DFT results

At the DD-PBE0 + transition-state theory with r2SCAN prefactors level, H_i in a-In-Al-Zn-O (In:Al:Zn = 3:1:2) (154-atom sample no. 3) (remark: a learned potential made the glass; the activation energy is too high, to judge by measurements on In-Ga-Zn oxides) shows an Ea(D) of the defect (q = +1, 100–400 °C) of 1.46 eV and a log10 D0 (cm²/s), q = +1, 100–400 °C of -0.7.

According to HSE06 (relaxed in HSE06) + transition-state theory with r2SCAN prefactors, interstitial H in amorphous In-Ga-Sn oxide (In:Ga:Sn = 4:1:1) (155-atom sample no. 6) (remark: a learned potential made the glass; the activation energy is too high, to judge by measurements on In-Ga-Zn oxides) has an Ea(D) of the defect (q = +1, 100–400 °C) of 1.54 eV and a log10 D0 (cm²/s), q = +1, 100–400 °C of -0.7.

According to HISS + transition-state theory with r2SCAN prefactors, H_i in a-In-Sn-Zn-O (In:Sn:Zn = 4:1:1) (150-atom sample no. 6) (remark: a learned potential made the glass; the activation energy is too high, to judge by measurements on In-Ga-Zn oxides) has an Ea(D) of the defect (q = +1, 100–400 °C) of 1.68 eV and a log10 D0 (cm²/s), q = +1, 100–400 °C of -0.2.

According to DD-PBE0 + transition-state theory with r2SCAN prefactors, interstitial H in amorphous In-Ga-Sn-Zn oxide (In:Ga:Sn:Zn = 2:1:1:2) (145-atom sample no. 5) (remark: a learned potential made the glass; the activation energy is too high, to judge by measurements on In-Ga-Zn oxides) has an Ea(D) of the defect (q = +1, 100–400 °C) of 1.31 eV and a log10 D0 (cm²/s), q = +1, 100–400 °C of -0.9.